When the gas-phase dissociative electron attachment e⁻ + ZrCl3(Me-amd) → ZrCl3 + Me-amd⁻ (Me-amd: N,N'-dimethylacetamidinato) is calculated with ωB97M-V//ωB97X-D3(BJ) (remark: not checked against measurements), the thermochemical threshold at 0 K is 3.04 eV.

When the Cl⁻ + GaCl(AsH3)⁺ ion-pair channel of gas-phase GaCl2(AsH3) under electron impact is calculated with B2GP-PLYP-D3(BJ)//ωB97X-D3(BJ) (remark: not checked against measurements), the thermochemical threshold at 0 K is 7.06 eV.

When the gas-phase dissociative ionization e⁻ + SeOF4 → SeOF3⁺ + F + 2 e⁻ is calculated with B2GP-PLYP-D3(BJ)//ωB97X-D3(BJ) (remark: not checked against measurements), the thermochemical threshold at 0 K is 13.22 eV.

When the gas-phase dissociative electron attachment e⁻ + AlMeF2 → AlF2⁻ + CH3 is calculated with ωB97M-V//ωB97X-D3(BJ) (remark: not checked against measurements), the thermochemical threshold at 0 K is 1.65 eV.